Calculations on Li2NaF3 (space group No. 139) with DFT-PBEsol yield an electron effective mass of 0.71 m_e.

With DFT-PBE, we obtain for Al3AsSb2 (space group No. 156) (-3% biaxial strain in the (10-10) plane, other dimensions held) an electron effective mass of 0.13 m_e.

With DFT-PBEsol, we obtain for Al2GaInSc2N6 (space group No. 5) an electron effective mass of 0.70 m_e.

Calculations on wurtzite MgTe (space group No. 186) with r²SCAN+SOC yield an electron effective mass of 0.19 m_e.